DFT results

Sr$_{4}$SbAsO [I4mm, tetragonal], Te$_{Sb}$ center by DD-RSH-CAM → (+1/0) level relative to the valence band maximum 1.94 eV, (+1/0) level's depth below the conduction band minimum 0.01 eV
Na$_{3}$Ca$_{2}$BiO$_{6}$ (001) surface [Fddd, orthorhombic], Na-terminated, with CaO$_{2}$ beneath by r2SCAN meta-GGA → surface energy σ 1.1 J/m²
Zn(Al$_{x}$Ga$_{1-x}$)$_{2}$O$_{4}$ (x = 0.25) [Fd-3m, cubic], randomly substituted solid solution by r2SCAN meta-GGA → mean separation between nearest-neighbor aluminum and oxygen atoms 1.92 Å, mean separation between nearest-neighbor gallium and oxygen atoms 1.99 Å
MgAs4 [P41212], C on As's site, site 8b at 0.07 0.68 0.8, in the growth that favours it most by r2SCAN with HSE06 band edges → ΔE$_{f}$(q = +1) with the Fermi energy at the VBM 2.65 eV, ΔE$_{f}$(q = 0) with the Fermi energy at the VBM 3.01 eV, ΔE$_{f}$(q = -1) with the Fermi energy at the VBM 3.47 eV
KSbS$_{2}$ (110) surface [C2/c, monoclinic], K-terminated, with S beneath, from the bulk band edges by HSE06 hybrid DFT → E$_{vac}$ − E$_{CBM}$ 1.9 eV
β-Mg2P2O7 [C2/m], interstitial Mg by HSE06 hybrid DFT (remark: further charges may be stable) → (+2/0) level relative to the valence band maximum 4.98 eV, (+2/0) level's depth below the conduction band minimum 2.51 eV
C$_{3}$H$_{9}$F$_{6}$N$_{3}$O$_{2}$V$_{2}$ (110) surface [P222$_{1}$, orthorhombic], HF-terminated, with HF and H$_{2}$F beneath, from the bulk band edges by r2SCAN+U+rVV10 → E$_{vac}$ − E$_{CBM}$ 3.6 eV
TbTaO4 [C2/c], Ta on Tb's site by r2SCAN with HSE06 band edges (remark: further charges may be stable) → unpaired electron count excluding 4f shells at charge +2 0.00, unpaired electron count excluding 4f shells at charge +1 1